Computed values

hybrid DFT (HSE06) run on monoclinic HfO2 (P21/c), C on O's site next to Sr on Hf's site, in its lowest form at each charge (remark: the pair may not be bound; the supercell may bias an open shell's anisotropy; its two charges lie on unlike sites or axes; not checked against measurements) finished: CTL (-2/-3) referenced to the valence band edge, cell volume changed hydrostatically by -1.5% = 4.067 eV, CTL (-2/-3) referenced to the valence band edge, cell volume changed hydrostatically by +1.5% = 3.917 eV, ε(-2/-3) − E_VBM at -2% biaxial (001) strain = 4.270 eV, ε(-2/-3) − E_VBM under [100] uniaxial stress at -1% strain = 4.100 eV, ε(-2/-3) − E_VBM under [100] uniaxial stress at +1% strain = 3.853 eV
r²SCAN-D4/SMD//B3LYP-D4 with no outer waters run on the aqueous conversion of [Sr(C6H5O2)(H2O)7]⁺ (square antiprismatic, singlet, ligand bound by 1 phenolic O, protonated at phenolic O) to [Sr(C6H5O2)(H2O)6]⁺ (dodecahedral, singlet, ligand bound by 1 phenolic O and 1 phenolic OH, protonated at coordinated phenolic O), balanced by liquid water; ligand, in any protonation state: catecholate (remark: not checked against measurements) finished: change in standard Gibbs free energy at 25 °C = -3.6 kJ mol⁻¹
DLPNO-CCSD(T)/CBS//B3LYP-D4 plus ωB97M-V/SMD solvation run on aqueous-phase reaction of Si(OH)2F-OH with F⁻ that breaks the Si–O bond, associative attack at 1 molar etchant, with 3 more water molecules included explicitly (remark: this method missed its lab check) finished: base-10 logarithm of the per-bond Eyring rate in s⁻¹ at 25 °C and an etchant concentration of 1 mol L⁻¹ = -0.9
LAK on r²SCAN geometries run on amorphous 10:1:1 indium-gallium-zinc oxide, In atom (bonded to 6 O; 3.53 Å from the defect) at an O vacancy holding two H (charge 0; as two H on metals; the missing O was bonded to 2 Ga and 1 Zn; nearest metals Ga at 1.6 Å, Ga at 2.1 Å, Zn at 2.1 Å, Ga at 3.2 Å and In at 3.5 Å) (remark: such values missed their lab check, which had only other elements; a learned potential made the glass; includes a lasting rearrangement of the glass; the sign means little, as η is near 1) finished: ¹¹⁵In NQCC (C_Q) = 219 MHz
DFT (r2SCAN) run on diamond cubic Si (Fd-3m), Ga on Si's site next to Pt on Si's site, in its lowest form at each charge finished: minimum principal component of the elastic dipole tensor for q = 0 (positive = expansive) = -2.5 eV, second-largest principal component of the elastic dipole tensor for charge state 0 (positive if the defect expands the lattice) = -1.1 eV, largest principal value of the elastic dipole tensor in charge state 0 (positive for lattice expansion) = 7.0 eV
DFT (r2SCAN) run on amorphous In-Ga-O with In:Ga = 1:2, In atom (bonded to 6 O at 2.10 to 2.38 Å), quenched sample no. 8, free of defects (remark: such values missed their lab check, which had only other elements; a learned potential made the glass) finished: ¹¹⁵In NQCC (C_Q) = 282 MHz, quadrupolar asymmetry = 0.64
PBEsol ΔSCF on r²SCAN+rVV10 geometries run on hydroxylated monoclinic ZrO2 (-111) facet with 4.5 μ-OH groups per nm², surface Zr atom (bonded to 6 O; 1.8 Å below the adsorbate-free surface's top heavy atom) beside reacted Hf(NEt2)4 (turned into C16H41HfN4 (with H from the slab, on O)), surface coverage 0.56 nm⁻² (remark: its lab check passed, but had no case like this; other products may be lower; less sure for a transition metal in a compound) finished: XPS chemical shift of Zr 3d5/2 from the substrate component = 0.07 eV
DFT (PBEsol) run on anatase TiO2 supercell of 16 formula units with 3 V and 1 Li substituting for Ti, minimum-energy configuration among those examined, symmetry P1, at zero applied stress, ideal anatase axes ordered a ≤ b (remark: not checked against measurements; the cell is polar, so this may be a frozen ferroelectric's response; includes local shifts around the defects) finished: formal-charge ionic polarization = 8.7 μC/cm2